Calculated properties

* tetragonal (P42/nmc) Hf0.5Zr0.5O2 with La on 6.25% of the cation sites and Ta on 6.25% of the cation sites, stress-free, one quasi-random Hf14Zr14La2Ta2O64 cell: LDA (remark: not checked against measurements) theoretical band-gap energy (counting any defect levels) 3.8 eV
* sinoite (disilicon dinitride oxide), Al-on-Si substitution adjacent to H in an interstitial position (Al_{Si}–H_{i}), charge -1, spin 1/2, about C1 symmetry, nucleus: N with 3 Si at 1.71 to 1.74 Å, 2.55 Å from the atom with the most spin: DD-PBE0 on HSE06 geometries (remark: this charge is never the stable one) ¹⁴N isotropic hyperfine coupling constant 6.32 MHz, ¹⁴N anisotropic hyperfine constant b (A∥ = a + 2b) 1.93 MHz, CQ(¹⁴N) -2.19 MHz, integrated spin magnetization in the atom's Voronoi volume 0.031 electrons
* the gas-phase dissociative ionization e⁻ + ZrHF3 → ZrHF2 + F⁺ + 2 e⁻: B2GP-PLYP-D3(BJ)//ωB97X-D3(BJ) (remark: not checked against measurements) reaction threshold energy from thermochemistry at 0 K 24.20 eV
* CH2CCH2 adsorbed on Si-terminated IrSi(011) (axes b < a < c): detailed balance with unit sticking on r²SCAN+rVV10//rev-vdW-DF2 (remark: the same calculation in rev-vdW-DF2 missed its lab check on binding energies) log10(kd/s⁻¹) for desorption at 200 °C -5.7, log10(kd/s⁻¹) for desorption at 300 °C -1.5, log10(kd/s⁻¹) for desorption at 400 °C 1.4